- MgPt2RhO6 (Cmmm, #65): r2SCAN colour CIELAB (L*) 62, colour CIELAB (a*) 1, colour CIELAB (b*) -8, colour CIELAB (C*) 8
- SrAg2InSe4 (I-42m, #121): r²SCAN+rVV10 colour CIELAB (L*) 59, colour CIELAB (a*) -3, colour CIELAB (b*) -2, colour CIELAB (C*) 4